With HSE06 on r2SCAN geometries, we obtain for an O atom (bonded to 2 In, 1 Ga and 1 Zn at 1.90 to 2.35 Å) in amorphous InGaZnO4 of low density (5.24 g/cm³) (defect-free, quenched sample 7) (remark: such values missed their lab check; a learned potential made the glass) a C_Q (e²qQ/h) of ¹⁷O of 5.17 MHz. With HSE06 on r2SCAN geometries, we obtain for an O atom (bonded to 2 Ga and 1 Zn at 1.87 to 1.90 Å) in amorphous Ga-Zn oxide (Ga:Zn = 2:1) (defect-free, quenched sample 2) (remark: such values missed their lab check; a learned potential made the glass) a C_Q (e²qQ/h) of ¹⁷O of 5.06 MHz. With r²SCAN, we obtain for an O atom (bonded to 3 In and 1 Ga; 2.99 Å from the defect) at an O vacancy holding two H (charge 0; as two H on metals; the missing O was bonded to 1 In and 2 Ga; nearest metals Ga at 1.9 Å, Ga at 2.0 Å, In at 2.2 Å, In at 3.2 Å and Ga at 3.2 Å) in amorphous In-Ga oxide (In:Ga = 1:1) (remark: such values missed their lab check; a learned potential made the glass) a C_Q (e²qQ/h) of ¹⁷O of 2.82 MHz and a η (EFG) of 0.58. Calculations on an O atom (bonded to 2 In and 2 Zn; to 2 In and 1 Zn without the defect; 2.89 Å from the defect) at an O vacancy (charge +2; the missing O was bonded to 2 In and 2 Zn; nearest metals Zn at 2.0 Å, In at 2.4 Å, In at 2.4 Å, Zn at 3.0 Å and Ga at 3.4 Å) in amorphous multicomponent oxide with In, Ga and Zn cations in a mole ratio of 1:1:2 with HSE06 on r2SCAN geometries (remark: such values missed their lab check; a learned potential made the glass; includes a lasting rearrangement of the glass) yield a C_Q (e²qQ/h) of ¹⁷O of -2.31 MHz.